Simulation summary

[DFT-r2SCAN] layered hexagonal AlN doped with 16.7 cat% La, held flat, in-plane cell vectors of the wurtzite phase's (0001) plane scaled by -1% biaxial strain, one special quasi-random Al₄₀La₈N₄₈ cell (remark: the same calculation in HSE06 missed its lab check): computed VBM–CBM gap (counting any defect levels) = 2.09 eV
[DFT-PBEsol] charge-compensated Y-doped tetragonal ZrO₂ (P42/nmc) with Y on 6.25% of cation sites and vacancies on 1.56% of O sites, epitaxially strained to the (001) plane of the polar phase at +1% biaxial strain, in its own lowest-energy orientation, single Zr₃₀Y₂O₆₃ SQS (remark: not checked against measurements): computed VBM–CBM gap (counting any defect levels) = 3.98 eV
[DFT-r2SCAN] rock salt GaN with Hf on 6.25% of the cation sites and compensating vacancies on 2.08% of the cation sites, stress-free, one quasi-random Ga44Hf3N48 cell (remark: the same calculation in HSE06 missed its lab check): computed VBM–CBM gap (counting any defect levels) = 1.14 eV
[DD-PBE0 on r2SCAN+rVV10 geometries] TiO₂:Y,H (rutile, 1 Y_Ti + 1 H_i in 8 f.u.), most stable configuration found, fully relaxed cell, P1 symmetry (remark: not checked against measurements): computed VBM–CBM gap = 3.63 eV
[HSE06 on r2SCAN+rVV10 geometries] 4L WSe₂ (AbA/BcB/CbC/BcB), site letters run upward through the stack, cations lowercase and anions uppercase (remark: not checked against measurements): computed VBM–CBM gap = 1.66 eV
[HSE06 on r2SCAN+rVV10 geometries] Ti-substituted Pca2₁ ZrO₂, 6.25% of cation sites, (001) film, in-plane biaxial strain +2%, a single quasi-random Zr₃₀Ti₂O₆₄ configuration, best (lowest) unconstrained path found for reversing P in 32 f.u.: computed VBM–CBM gap (at the transition state) = 4.75 eV
[HSE06 on r2SCAN+rVV10 geometries] t-phase HfO₂ (space group P42/nmc) with 6.25 cation% Ti, epitaxially strained to the (111) plane of the polar phase at -3% biaxial strain, in its own lowest-energy orientation, single Hf₃₀Ti₂O₆₄ SQS (remark: not checked against measurements; the tetragonal cell is distorted, and is tetragonal only on average): computed VBM–CBM gap (counting any defect levels) = 5.07 eV
[PBEsol on r2SCAN+rVV10 geometries] bulk orthorhombic Pca2_1 Hf₀.₅Zr₀.₅O₂, ordered alloy, at +2% biaxial strain in its (001) plane (remark: not checked against measurements): computed VBM–CBM gap = 4.00 eV